Simulation summary

A C atom (bonded to H and 2 C, and to W of the surface; one of 3 alike) of intact adsorbed aniline on pristine W(110) (coverage 0.88 per nm²) was studied in r2SCAN+rVV10, where its bond length C-H equals 1.09 Å, its bond length C-C equals 1.46 Å, its bond length C-W (to the surface) equals 2.19 Å and its height above the adsorbate-free surface's top heavy atom equals 2.3 Å.
the gas-phase reaction BiCl2Br → BiCl2 + Br was studied in ωB97M(2)//PBE0-D3(BJ) (remark: not checked against measurements), where its bond dissociation enthalpy at 298 K equals 249.0 kJ/mol.